DFT results

## Al(N(CH3)2)3I adsorbed on Al-terminated θ-CuAl2(001)
rev-vdW-DF2 results
remark: this method missed its lab check
E_f [Al(s)/CH4(g)/NH3(g)/HI(g)/H2(g) references]: 0.45 eV

## MoN(ads) on β-Mo2N(001) (Mo/N-term.)
RPBE//rev-vdW-DF2 results
remark: the same calculation in rev-vdW-DF2 missed its lab check
formation energy with Mo(s), NH3(g) and H2(g) as reference states: 1.80 eV

## F occupying the oxygen site in amorphous 2:1:1 In-Ga-Zn oxide, at an O site originally bonded to Zn at 1.97 Å, In at 2.16 Å, In at 2.18 Å, In at 2.26 Å, Fermi level at the conduction band minimum, against ½F2 and ½O2
r2SCAN results
remark: a learned potential made the glass; not checked against measurements; one site in one model
charged-state formation energy (q = +1): -1.41 eV
charged-state formation energy (q = -1): 0.42 eV

## SiF2N(CH3)2 adsorption on Ni-terminated δ-Ni2Si(100), axes ordered b < a < c
rev-vdW-DF2 results
remark: this method missed its lab check
formation energy relative to CH4(g), NH3(g), SiH4(g), HF(g) and H2(g): -2.98 eV

## SiH adsorbed on Rh(111) precovered with 7.9 CO per nm², 1.01 nm² cell
optB88-vdW//rev-vdW-DF2 results
remark: the same calculation in rev-vdW-DF2 missed its lab check on clean surfaces
formation energy with SiH4(g) and H2(g) as reference states: -1.33 eV
adsorption energy relative to that on the clean surface (positive = destabilized): 0.40 eV

## SiH2N(CH3)2 surface species on a TaSi2(10-12) slab with silicon termination
optB88-vdW//rev-vdW-DF2 results
remark: the same calculation in rev-vdW-DF2 missed its lab check
formation energy ΔE_f with respect to gaseous CH4, NH3, SiH4 and H2: -0.09 eV

## vacancy on the bcc W(111) surface, in a larger cell of 135 sites, ideal cut
RPBE results
remark: not checked against measurements; this ideal face wouldn't be stable in equilibrium
E_f (relative to bulk): 0.64 eV

## cyclo[CCHCHCHCHCH] on the Si termination of tetragonal WSi2(112)
RPBE//rev-vdW-DF2 results
remark: the same calculation in rev-vdW-DF2 missed its lab check
formation energy with CH4(g) and H2(g) as reference states: 6.82 eV

## CH2CHCH2 adsorbed on Al/Ir-terminated IrAl(110)
rev-vdW-DF2 results
remark: this method missed its lab check
formation energy with CH4(g) and H2(g) as reference states: 1.93 eV

## CH3CH2C(ads) on the mixed Mo–Si termination of tetragonal MoSi2(110)
r2SCAN+rVV10//rev-vdW-DF2 results
remark: the same calculation in rev-vdW-DF2 missed its lab check
formation energy with CH4(g) and H2(g) as reference states: 1.66 eV

## interstitial O in amorphous In-Ga-Zn-O with an In:Ga:Zn atomic ratio of 10:1:1, at a site where it rests at charge 0 as a peroxide ion, with O bonded to In at 2.24 Å, Ga at 2.26 Å, In at 2.27 Å, and O bonded to In at 2.14 Å, In at 2.29 Å, Fermi level at the conduction band minimum, against ½O2
HSE06 results
remark: a learned potential made the glass; not checked against measurements, and a related check on crystals missed; one site in one model
charged-state formation energy (q = 0): 0.99 eV
charged-state formation energy (q = -2): 0.03 eV

## one extra H2O molecule (intact or dissociated into two OH groups) in amorphous In-Ga-Zn-O (In:Ga:Zn = 5:1:6), at a site beside a void where it rests at charge 0 as two hydroxyls, with O bonded to Zn at 2.01 Å, Zn at 2.18 Å, In at 2.21 Å, and O bonded to Ga at 2.04 Å, In at 2.35 Å, Zn at 2.38 Å, Fermi level at the conduction band minimum, against water vapour
r2SCAN results
remark: a learned potential made the glass; not checked against measurements, and a related check on crystals missed; without dispersion; one site in one model; includes a lasting rearrangement of the glass
charged-state formation energy (q = 0): -1.06 eV